We ran a mean-field microkinetic model on r2SCAN+rVV10//rev-vdW-DF2 (worse than guessing on published processes) on thermal ALD of Ru on Ru(0001) from Ru(cymene)(tmm), then NH3 (doses: 10 Pa for 2 s then 100 Pa for 10 s, with 5 s purges, cymene: p-cymene, tmm: trimethylenemethane) (remark: this model missed its lab check; the model has no sink for the precursor's carbon, so any that stays limits growth; no growth of Ru, with solid C favoured; that may be false, as this functional puts deposition too far uphill) and found that its net GPC (Ru, 100 °C) is 0.00 atoms/nm², its net GPC (Ru, 200 °C) is 0.00 atoms/nm², its net GPC (Ru, 300 °C) is 0.00 atoms/nm² and its net GPC (Ru, 400 °C) is 0.11 atoms/nm².